r²SCAN predicts that K2Zr11NbTe8 (Pmma) has a density ρ of 5.77 g cm⁻³, a decomposition energy ΔEd (compound minus competing phases) of 4 meV/atom, a cohesive energy Ec of 4.90 eV/atom and a total density of states (TDOS) at EF of 0.48 per eV per atom. r²SCAN gives LuCo2SiC (Cmcm) a density ρ of 8.94 g cm⁻³, a decomposition energy ΔEd (compound minus competing phases) of -41 meV/atom, a cohesive energy Ec of 5.78 eV/atom and a total density of states (TDOS) at EF of 0.31 per eV per atom. r2SCAN+D4 gives α-AuSe (C2/m) a density ρ of 9.60 g cm⁻³, a decomposition energy ΔEd (compound minus competing phases) of -68 meV/atom and a total density of states (TDOS) at EF of 0.10 per eV per atom. r²SCAN predicts that Cs2PtAs2 (Cmcm) has a density ρ of 5.89 g cm⁻³, a decomposition energy ΔEd (compound minus competing phases) of -25 meV/atom and a cohesive energy Ec of 3.21 eV/atom. r²SCAN gives Be4Al5B11O28 (P1) a density ρ of 3.08 g cm⁻³, a decomposition energy ΔEd (compound minus competing phases) of 35 meV/atom and a cohesive energy Ec of 6.60 eV/atom. r²SCAN gives NaGaO2 (R-3m) a density ρ of 5.07 g cm⁻³, a decomposition energy ΔEd (compound minus competing phases) of 8 meV/atom and a cohesive energy Ec of 4.43 eV/atom. Experiment gives NaGaO2 (β-NaFeO2 type, Pna21) a density of 3.91 g/cm³. r²SCAN gives PrIr3B2 (P6/mmm) a density ρ of 14.85 g cm⁻³, a decomposition energy ΔEd (compound minus competing phases) of 37 meV/atom and a total density of states (TDOS) at EF of 0.40 per eV per atom. r2SCAN+rVV10 gives BaCa4Te5 (P63/mmc) a density ρ of 4.55 g cm⁻³, a decomposition energy ΔEd (compound minus competing phases) of 29 meV/atom and a cohesive energy Ec of 4.30 eV/atom. r²SCAN predicts that Tl2EuTe2 (P-3m1) has a density ρ of 7.16 g cm⁻³, a decomposition energy ΔEd (compound minus competing phases) of 18 meV/atom and a cohesive energy Ec of 3.16 eV/atom. r²SCAN gives Sr3GdAl8 (R3m) a density ρ of 3.89 g cm⁻³, a decomposition energy ΔEd (compound minus competing phases) of 36 meV/atom, a cohesive energy Ec of 3.51 eV/atom and a total density of states (TDOS) at EF of 0.42 per eV per atom. r2SCAN+rVV10 predicts that NbGeB (Cmcm) has a density ρ of 7.82 g cm⁻³, a cohesive energy Ec of 6.18 eV/atom and a total density of states (TDOS) at EF of 0.153 per eV per atom. r²SCAN predicts that BaAcAl4 (P6/mmm) has a density ρ of 4.37 g cm⁻³, a decomposition energy ΔEd (compound minus competing phases) of 13 meV/atom, a cohesive energy Ec of 3.69 eV/atom and a total density of states (TDOS) at EF of 0.40 per eV per atom. GGA-PBE gives BaLaAu (Cmcm) a density ρ of 6.61 g cm⁻³, a decomposition energy ΔEd (compound minus competing phases) of 72 meV/atom, a cohesive energy Ec of 3.54 eV/atom and a total density of states (TDOS) at EF of 1.36 per eV per atom. r²SCAN gives Ni4CdAs2 (P4_2/mnm) a density ρ of 8.56 g cm⁻³, a cohesive energy Ec of 3.75 eV/atom and a total density of states (TDOS) at EF of 0.528 per eV per atom. r²SCAN gives Pb2LaF7 (P1) a density ρ of 7.31 g cm⁻³ and a decomposition energy ΔEd (compound minus competing phases) of 9 meV/atom. r²SCAN gives Gd2Mg2Ni2Cd (Cmmm) a density ρ of 6.66 g cm⁻³, a decomposition energy ΔEd (compound minus competing phases) of 24 meV/atom, a cohesive energy Ec of 3.38 eV/atom and a total density of states (TDOS) at EF of 0.52 per eV per atom. optB86b-vdW predicts that In3Te2Se2 (R-3m) has a density ρ of 6.42 g cm⁻³, a decomposition energy ΔEd (compound minus competing phases) of 11 meV/atom and a total density of states (TDOS) at EF of 0.20 per eV per atom. r²SCAN predicts that TiRu2Ge2 (P4/mmm) has a density ρ of 8.53 g cm⁻³, a decomposition energy ΔEd (compound minus competing phases) of 143 meV/atom, a cohesive energy Ec of 5.48 eV/atom and a total density of states (TDOS) at EF of 0.15 per eV per atom. r2SCAN+rVV10 gives Ta5Si3As (P-1) a density ρ of 12.26 g cm⁻³, a decomposition energy ΔEd (compound minus competing phases) of 161 meV/atom, a cohesive energy Ec of 7.08 eV/atom and a total density of states (TDOS) at EF of 0.43 per eV per atom. r²SCAN predicts that CaMgNi4 (F-43m) has a density ρ of 5.93 g cm⁻³, a decomposition energy ΔEd (compound minus competing phases) of 7 meV/atom, a cohesive energy Ec of 3.87 eV/atom and a total density of states (TDOS) at EF of 0.71 per eV per atom. r2SCAN+rVV10 gives SnSiO3 (R-3) a density ρ of 4.85 g cm⁻³, a decomposition energy ΔEd (compound minus competing phases) of 50 meV/atom and a cohesive energy Ec of 5.70 eV/atom. r²SCAN predicts that GdBi2AuO6 (P2/m) has a density ρ of 9.57 g cm⁻³, a decomposition energy ΔEd (compound minus competing phases) of -14 meV/atom and a cohesive energy Ec of 4.58 eV/atom. r²SCAN predicts that MgO (P6_3/mmc) has a density ρ of 3.58 g cm⁻³, a decomposition energy ΔEd (compound minus competing phases) of 54 meV/atom and a cohesive energy Ec of 5.19 eV/atom. Experiment gives MgO (Fm-3m) a cohesive energy of 1000 kJ/mol (not a direct heat of vaporisation). Experiment gives MgO (periclase, Fm-3m) a density of 3.58 g/cm³ (298 K). r²SCAN predicts that AuTl (P4/nmm) has a density ρ of 13.00 g cm⁻³, a decomposition energy ΔEd (compound minus competing phases) of 64 meV/atom, a cohesive energy Ec of 2.74 eV/atom and a total density of states (TDOS) at EF of 0.42 per eV per atom.